First-principles data

| Formula | Space group | Case | Method | Band gap calculated using HSE06 with 32% Hartree–Fock exchange [eV] |
|---|---|---|---|---|
| CdZn2Se3 | Cc | share: 32 | HSE06 with 32% exact exchange | 2.34 |